First-principles data

| crystal | symmetry | case | functional | remark | result | experimental value |
|---|---|---|---|---|---|---|
| Cu₂HgGeSe₂Te₂(110) surface | Fmm2, orthorhombic | d_slab = 14.9 Å | PBEsol | - | calculated band gap 0.00 eV | - |
| LuInI₆ | C2, monoclinic | - | r2SCAN+D3(BJ) | - | hole mass (harmonic mean over directions) 1.077 m_e | - |
| gurimite (barium orthovanadate) | - | Ir at the vanadium position, 1/8 substitution | HSE06 | doubtful | calculated widest gap near the Fermi level 2.959 eV | undoped Ba3V2O8 (rhombohedral, R-3m): optical gap = 4.0 eV (fundamental absorption boundary, optical absorption) |
| Co2PtNi2Al5 | P4/mmm | (101) surface, 5.5 Å film | PBEsol+DMFT | - | largest lasting moment of a d shell in the paramagnet 0.979 μB; largest instantaneous moment of a d shell 1.589 μB; mass enhancement of the quasiparticles 2.053 | - |
| Mn₂CoAl | F4̄3m, cubic | Sb at the Al position, 25% Sb substitution | WC | doubtful: the moment doesn't fit the electron count, so bands are partly filled on this k-mesh | calculated gap between filled and empty levels 0.000 eV | - |
| post-perovskite magnesium metagermanate(110) surface | Cmcm, orthorhombic | d_slab = 8.1 Å | HSE06 | - | surface energy 1.51 J/m2 | - |
| Hf₂Ni₄ZnGa | - | (101̄0) surface slab, roughly 10 Å in thickness, outermost Ni sites occupied by Co | r²SCAN | doubtful | work function 3.71 eV | - |
| CePdP(112̄0) surface | P6₃/mmc, hexagonal | d_slab = 4.1 Å | r²SCAN | - | magnetic moment 0.33 μB/atom | - |
| Zr₂Fe₈Si₃Ge | Amm2, orthorhombic | - | MACE-MPA-0 (machine-learned potential) | - | volume 13.0 Å³/atom | - |
| NiAu₅In₄(110) surface | C2/m, monoclinic | d_slab = 11.8 Å | PBEsol | - | surface energy 0.86 J/m2 | - |
| BaLaAl₂O₆ | Fm3̄m, cubic | K at the La position, 1/4 substitution | SevenNet-l3i5 (machine-learned potential) | - | substitution energy 7.69 eV | - |
| Ca₂SCl₂ | R3̄m, rhombohedral | O at the S position, 1/7 substitution | r2SCAN+D4 | - | calculated widest gap near the Fermi level 4.220 eV; calculated gap between filled and empty levels 4.220 eV | - |
| MoFe₂Pt₃ | P4/mmm, tetragonal | - | PET-OMat-S (machine-learned potential) | - | shear modulus (Hill average) 101.0 GPa; Young's modulus (Hill average) 260.6 GPa; elastic constant C11 388.3 GPa; elastic constant C12 59.76 GPa; elastic constant C13 163.3 GPa; elastic constant C33 323.3 GPa | - |
| In₃GaTeSeS₂ | Pm, monoclinic | - | PBEsol | - | formation energy -0.42 eV/atom | - |
| MgLaSc₂Pd₄(112̄0) surface | R3̄m, rhombohedral | d_slab = 6.8 Å | PET-OMAD-S (machine-learned potential) | - | surface energy 1.16 J/m2 | - |
| Y₃Ru₂Al₉ | Immm, orthorhombic | Ge at the Al position (8-fold site), 1/18 substitution | rev-vdW-DF2 | - | density of states within about 0.4 eV of the Fermi level 0.402 states/eV per atom | - |